Computed values

Ag<sub>3</sub>InGa<sub>2</sub>Te<sub>6</sub> [C2] was studied in optB88-vdW, where its enthalpy of mixing ΔH<sub>mix</sub> from the P-4m2 end members AgGaTe<sub>2</sub> and AgInTe<sub>2</sub> equals -0.809 meV per atom.
Within PBE0, Ag<sub>3</sub>In<sub>2</sub>GaTe<sub>6</sub> [C2] (remark: doubtful: it includes the strain energy of another functional's geometry) is found to have an enthalpy of mixing ΔH<sub>mix</sub> from the P-4m2 end members AgGaTe<sub>2</sub> and AgInTe<sub>2</sub> of -0.878 meV per atom.